DFT results

Compound & Symmetry & Case & Theory & Result \\
\hline
Na2CoS2 & Ibam & at 300 K & r²SCAN & grain-interior phonon thermal conductivity parallel to a at 100 nm grain size 1.6 W/(m K); intragranular κ$_{lat}$ along the b axis (grain size 100 nm) 1.0 W/(m K); c-axis κ$_{ph}$ within one 100 nm crystallite 1.5 W/(m K) \\
V$_2$TaTiO$_6$ & P1 & at 300 K & r2SCAN+U & grain-interior phonon thermal conductivity parallel to a at 100 nm grain size 6.0 W/(m K); intragranular κ$_{lat}$ along the b axis (grain size 100 nm) 6.3 W/(m K); c-axis κ$_{ph}$ within one 100 nm crystallite 6.8 W/(m K) \\
SrZrTeO6 & P-31c & holes & r2SCAN+SOC & Seebeck coefficient at room temperature and a carrier concentration of 1e+18 cm⁻³ 721 uV/K; Seebeck coefficient at room temperature and a carrier concentration of 1e+19 cm⁻³ 523 uV/K; Seebeck coefficient at room temperature and a carrier concentration of 1e+20 cm⁻³ 326 uV/K; Seebeck coefficient at room temperature and a carrier concentration of 1e+21 cm⁻³ 144 uV/K \\
Pb$_{8}$Zn(BO$_{3}$)$_{6}$ & R$\bar{3}$ & - & r²SCAN & rms vibrational amplitude of lead along a single axis at T = 0 K 0.038 Å; rms vibrational amplitude of zinc along a single axis at T = 0 K 0.044 Å; rms vibrational amplitude of boron along a single axis at T = 0 K 0.056 Å; rms vibrational amplitude of oxygen along a single axis at T = 0 K 0.066 Å \\
Ba$_3$Li$_2$NaH$_9$ & P$\bar{3}$m1 & at 300 K & r²SCAN & Λ$_{median}$ of heat-carrying phonons 40 nm; κ-weighted median phonon speed 2.4 km/s; κ-weighted median phonon relaxation time 16 ps \\
Ba$_2$P$_2$TeO$_9$ & P$\bar{1}$ & p-type transport & r2SCAN+SOC & Seebeck coefficient at 900 K and a carrier concentration of 1e+18 cm⁻³ 763 uV/K; Seebeck coefficient at 900 K and a carrier concentration of 1e+19 cm⁻³ 565 uV/K; Seebeck coefficient at 900 K and a carrier concentration of 1e+20 cm⁻³ 366 uV/K; Seebeck coefficient at 900 K and a carrier concentration of 1e+21 cm⁻³ 167 uV/K \\
monoclinic perovskite VLaO$_3$ & - & - & r2SCAN+U & rms vibrational amplitude of lanthanum along a single axis at T = 298 K 0.075 Å; rms vibrational amplitude of vanadium along a single axis at T = 298 K 0.060 Å; rms vibrational amplitude of oxygen along a single axis at T = 298 K 0.086 Å \\
In$_2$SrP$_2$ & P6$_3$/mmc & at 300 K & r2SCAN+rVV10 & κ$_{lat}$ (a axis) 8.8 W/(m K); phonon thermal conductivity along b 8.8 W/(m K); lattice thermal conductivity κ$_l$ in the c direction 5.8 W/(m K) \\
Sr(OH)Cl & P63mc & - & r²SCAN & formation energy -2.35 eV/atom \\
Ba3GeO5 & P-43m & electrons & r2SCAN+SOC & Seebeck coefficient at 900 K and a carrier concentration of 1e+18 cm⁻³ -525 uV/K; Seebeck coefficient at 900 K and a carrier concentration of 1e+19 cm⁻³ -328 uV/K; Seebeck coefficient at 900 K and a carrier concentration of 1e+20 cm⁻³ -148 uV/K \\
MgMnVP$_2$O$_8$F$_2$ & P$\bar{1}$ & - & r2SCAN+U & r.m.s. amplitude of vibration of vanadium parallel to the a axis at 298 K 0.082 Å; rms displacement of V along the b axis at 298 K 0.062 Å; u$_{rms}$,∥c(V, 298 K) 0.065 Å; r.m.s. amplitude of vibration of phosphorus parallel to the a axis at 298 K 0.065 Å; rms displacement of P along the b axis at 298 K 0.065 Å; u$_{rms}$,∥c(P, 298 K) 0.069 Å \\
rutile SnO2 & P42/mnm & at 300 K & r²SCAN & Λ$_{median}$ of heat-carrying phonons 79 nm; κ-weighted median phonon speed 3.8 km/s; κ-weighted median phonon relaxation time 19 ps \\